| Compound | Space group | Case | Functional | Remark | Result |
|---|---|---|---|---|---|
| tetragonal Br$_{2}$PSbSr$_{4}$ | I-4m2, No. 119 | - | PBEsol | - | V/N 32.8 Å3/atom |
| Fe2Al3Ga | C2 | +1% biaxial strain in the (001) plane | CHGNet 0.3.0 (machine-learned potential) | - | lowest optical phonon frequency at Γ (imaginary shown as negative) 58.17 cm-1 |
| trigonal Al1 Ga1 In2 P4 | #156 | at a pressure of 6 GPa | HSE06 | - | theoretical lowest direct band-gap energy E$_{dir}$ 1.728 eV |
| hexagonal NPdTi$_{2}$ | P6$_{3}$/mmc, No. 194 | - | LDA | doubtful: it includes the strain energy of another functional's geometry | formation energy -1.36 eV atom⁻¹ |